First-principles data

crystal, space group, system, functional, remark, result
rhombohedral calcium uranate, -, -, DFT (r2SCAN), -, mean on site force constant (Ca) 119 N/m; mean on site force constant (U) 551 N/m; mean on site force constant (O) 183 N/m
double perovskite OsPr2LiO6, -, temperature: 300 K, DFT (r2SCAN), -, lattice thermal conductivity within one 100 nm grain (a) 2.7 W/(m K); lattice thermal conductivity within one 100 nm grain (b) 2.1 W/(m K); lattice thermal conductivity within one 100 nm grain (c) 2.8 W/(m K)
GeSiSe3, C2/m, -, r2SCAN with spin–orbit coupling, "The undoped crystal's own electrons and holes change the coefficient by 10 μV/K or more up to 10¹⁸ per cm³ at 900 K, and the second set's often at heavier doping and lower temperature too. Those values hang on the gap, and on giving electrons and holes the same relaxation time. r2SCAN usually makes a gap too narrow. HSE06 gives these bands a gap of 1.55 eV", undoped Seebeck coefficient with scattering by density of states (600 K) -808 μV/K; undoped Seebeck coefficient with scattering by density of states (900 K) -525 μV/K
KCu(CO3)F, Pmc21, -, DFT (r2SCAN), -, mean phonon frequency (K) 141 cm-1; mean phonon frequency (Cu) 206 cm-1; mean phonon frequency (C) 1001 cm-1; mean phonon frequency (O) 519 cm-1; mean phonon frequency (F) 233 cm-1
Bi3Sr, "Pm-3m, no. 221", -, DFT (r2SCAN), -, superconducting temperature at other mu star (0.10) 5.5 K; superconducting temperature at other mu star (0.16) 4.2 K
Fe2Ba4S4I5, "I4/m, no. 87", -, r2SCAN+rVV10 and HSE06, -, electronic permittivity 4.88; ionic permittivity 5.16; refractive index 2.21; birefringence 0.271; reflectance below the gap 0.142; electronic polarisability 65.5 Å³ per formula unit
Mn2GeS4, "Pnma, no. 62", -, DFT (r2SCAN), -, highest mode slope 5.7 cm-1/GPa; highest mode Gruneisen parameter 0.80; least Gruneisen parameter of modes from 50 cm-1 0.1; bulk modulus 59 GPa
NbO5As, "P4/n, no. 85", -, DFT (r2SCAN), without LO-TO splitting, highest zone-center phonon frequency 980 cm-1